Calculated properties

crystal, symmetry, system, functional, remark, result
Ba3As14, P21/c, "Ba vacancy, site 4e at 0.18 0.16 0.37", r2SCAN+rVV10 with HSE06 band edges, further charges may be stable, (2+/0) thermodynamic transition level above the valence band edge 0.28 eV; (2+/0) thermodynamic transition level below the conduction band edge 1.48 eV; (0/2−) thermodynamic transition level above the valence band edge 0.72 eV; (0/2−) thermodynamic transition level below the conduction band edge 1.04 eV
Cd2GeP4, "Pnma, No. 62", interstitial H, DD-RSH-CAM, -, (+/−) thermodynamic transition level above the valence band edge 1.05 eV; (+/−) thermodynamic transition level below the conduction band edge 0.21 eV